Ge: the Ge(001) surface with 3 O and 1 P added, structure c1b79d by our DFT code (PBEsol) => energy from the start -4.34 eV
B19 MoIr (Pmma), (011) surface by r2SCAN => surface energy 2.92 J/m2
GaAs with 32% AlAs, doped with 10^17.5 cm⁻³ Mg, grown at 425 °C with anion share 0 by VASP (PBEsol) (remark: in holes, at the solubility limit) => log10 of the doping limit per cm³ 17.11
CsCe2N3 (P-3m1) by r²SCAN+rVV10 => calculated band gap 1.24 eV
Ba2PtAg (P21/m), (100) surface by r2SCAN => surface energy 0.59 J/m2
MgO/NiO/MgO/Pd(100) slab strained 2% in tension by our DFT code (PBE) => work function 3.32 eV, ordering energy 167 meV, film's stress -11.4 N/m, work of separation 0.877 J/m²
Al2O3: α-Al2O3 with 1 F and 2 O added, in charge state −1, structure 22eda2 by r2SCAN => energy from the start -0.27 eV
ScPtB₄ (No. 65) by r2SCAN => volume 9.8 Å³/atom